DFT results

- α-cristobalite SiO2(101) with 4.9 single silanols per nm², C atom (bonded to 2 H, and to O and Si of the surface) of intact adsorbed CH2, coverage 0.61 per nm²: HSE06 ΔSCF on r²SCAN+rVV10 geometries (remark: not checked against measurements; at best metastable, as a reacted form is lower) core-level C 1s binding-energy shift (relative to C bonded to 4 H in gaseous CH4) 0.63 eV